Simulation summary

We ran r²SCAN on the H interstitial in β-Si3N4 (charge state +1) and found that its Bader charge of N (one atom 1.1 Å from the defect's centre) is -2.13 e, its Bader charge of N (one atom 1.6 Å from the defect's centre) is -2.27 e, its Bader charge of Si (mean over 3 atoms 2.2 Å from the defect's centre) is 3.08 e, its Bader charge of Si (mean over 3 atoms 2.5 Å from the defect's centre) is 3.08 e, its Bader charge of N (mean over 3 atoms 2.5 Å from the defect's centre) is -2.31 e and its Bader charge of N (mean over 3 atoms 3.0 Å from the defect's centre) is -2.31 e.